[ωB97M-V//ωB97X-D3(BJ)] gaseous AlMe2(AsH3), name: (arsine)dimethylaluminium: root-mean-square radius of the extra electron's orbital in the fragmented anion = 2.4 Å